DFT results

## ZrSi2 (Cmcm), Be migration by the interstitial mechanism, axes c < a < b
r2SCAN results
QTAIM charge of Be in the ground-state configuration: 1.47 e
magnetic moment of the beryllium atom in the minimum-energy configuration: 0 μB
relaxation volume Ω_rel of the lowest-energy state: 6.7 Å3
minimum Be-Si distance in the ground state: 2.20 Å
minimum Be-Zr distance in the ground state: 2.83 Å

## MoP (P-6m2), Be migration by the vacancy mechanism, on Mo's site, paired with a vacancy of Mo
r2SCAN results
remark: a structure wasn't relaxed in its final electronic state
QTAIM charge of Be in the ground-state configuration: 1.57 e
magnetic moment of the beryllium atom in the minimum-energy configuration: 0 μB
relaxation volume Ω_rel of the lowest-energy state: -1.2 Å3
minimum Be-P distance in the ground state: 2.10 Å
minimum Be-Mo distance in the ground state: 2.45 Å

## Nb2N (P-31m, trigonal), vacancy-mediated Be diffusion, substitutional on the Nb site, paired with V_Nb
r2SCAN results
QTAIM charge of Be in the ground-state configuration: 1.55 e
magnetic moment of the beryllium atom in the minimum-energy configuration: 0 μB
relaxation volume Ω_rel of the lowest-energy state: -5.7 Å3
minimum Be-N distance in the ground state: 1.64 Å